At the HSE level, C on O's site next to Sc on Hf's site in monoclinic HfO2 [P21/c] (charge 0, spin 1/2, on the O site with 3 Hf at a mean 2.08 Å, about C1 symmetry, nucleus: Hf with 7 O at 2.03 to 2.23 Å, 3.13 Å from the atom with the most spin) shows a net spin on the atom (in its Voronoi cell) of 0.011 electrons, a net s spin on the atom (in its PAW sphere) of 0.001 electrons, a net p spin on the atom (in its PAW sphere) of 0.001 electrons and a net d spin on the atom (in its PAW sphere) of 0.009 electrons.
According to PBEsol on HSE06 geometries, the N_{O}–Ti_{Zr} complex in monoclinic ZrO2 [P2_1/c] (charge 0, spin 1/2, on the O site with 3 Zr at a mean 2.09 Å, about C1 symmetry, nucleus: Ti with 6 O at 1.86 to 2.35 Å and 1 N at 1.96 Å, part of the defect, 1.96 Å from the atom with the most spin) (remark: this charge is never the stable one) has a net spin on the atom (in its Voronoi cell) of -0.023 electrons.
According to PBEsol on HSE06 geometries, Mg on Si's site next to N on C's site in 4H-SiC [P63mc] (4H polytype, charge +1, spin 1, on the hexagonal site of C and the quasi-cubic site of Si, about Cs symmetry, nucleus: Si with 4 C at 1.87 to 1.90 Å, 1.87 Å from the atom with the most spin, mean of 2 alike) has a net spin on the atom (in its Voronoi cell) of 0.012 electrons.
At the HSE level, the F_{O}–V_{Hf} complex in hafnon (HfSiO4) (charge 0, spin 1/2, about C1 symmetry, nucleus: F with 1 Si at 1.62 Å and 1 Hf at 2.46 Å, part of the defect, 3.14 Å from the atom with the most spin) (remark: this charge is never the stable one) shows a net spin on the atom (in its Voronoi cell) of 0.001 electrons.
According to PBEsol on HSE06 geometries, a Cr_{Si} center in sinoite (Si2N2O) (charge -1, spin 3/2, about C1 symmetry, nucleus: Si with 1 O at 1.64 Å and 3 N at 1.69 to 1.74 Å, 2.99 Å from the atom with the most spin) has a net spin on the atom (in its Voronoi cell) of 0.013 electrons.
According to HSE, the F_{O}–F_{O} complex in ordered Hf0.5Zr0.5O2 [Pc] (polar orthorhombic phase, Hf and Zr in alternate (001) planes, charge +1, spin 1/2, on the O site with 1 Hf and 2 Zr at a mean 2.11 Å and the O site with 2 Hf and 1 Zr at a mean 2.11 Å, about C1 symmetry, nucleus: Zr with 7 O at 2.06 to 2.26 Å, 3.42 Å from the atom with the most spin) (remark: this charge is never the stable one) has a net spin on the atom (in its Voronoi cell) of 0.019 electrons, a net s spin on the atom (in its PAW sphere) of 0.004 electrons and a net d spin on the atom (in its PAW sphere) of 0.014 electrons.
At the HSE level, Hf on Al's site next to a vacancy of Al in wurtzite AlN [P63mc] (charge -1, spin 1/2, about C1 symmetry, nucleus: Al with 4 N at 1.87 to 1.89 Å, 1.89 Å from the atom with the most spin) shows a net spin on the atom (in its Voronoi cell) of 0.003 electrons, a net s spin on the atom (in its PAW sphere) of -0.003 electrons, a net p spin on the atom (in its PAW sphere) of -0.005 electrons and a net d spin on the atom (in its PAW sphere) of 0.005 electrons.
At the HSE level, the Hf_{In}–Li_{Zn} complex in ZnGaInO4 [P2/m] (Ga and Zn ordered in rows, charge +1, spin 1/2, on the In site with 6 O at a mean 2.19 Å, about C1 symmetry, nucleus: Hf with 7 O at 2.05 to 2.36 Å, part of the defect, 4.34 Å from the atom with the most spin) shows a net spin on the atom (in its Voronoi cell) of 0.000 electrons.